hexagonal MgZn2O3 (magnesium zinc oxide) (No. 186) / PBE / heat of formation: -1.8 eV per atom
GeYSbSe4 (I-4m2) / PET-OMat-S (machine-learned potential) / heat of formation: -0.7 eV per atom
orthorhombic W2MoReSe8 (tungsten molybdenum rhenium selenide) (No. 25) / r²SCAN+rVV10 / heat of formation: -0.5 eV per atom
ZrSnSe4 (zirconium tin selenide), sheet / PBEsol / heat of formation: -0.8 eV per atom
rhombohedral Ni4TiSi3 (nickel titanium silicide) (No. 146) / MACE-MPA-0 (machine-learned potential) / heat of formation: -0.5 eV per atom
trigonal Sn3Si (tin silicide) (No. 156) / PBE (remark: doubtful: it includes the strain energy of another functional's geometry) / heat of formation: 0.1 eV per atom
rock salt germanium monoselenide (No. 225) / PET-OMat-S (machine-learned potential) / heat of formation: -0.2 eV per atom [observed: GeSe (Pnma): formation enthalpy -50.3 kJ/mol (298.15 K, fluorine combustion calorimetry)]
trigonal Hg3SSeTe (No. 156) / PBE (remark: doubtful) / heat of formation: -0.1 eV per atom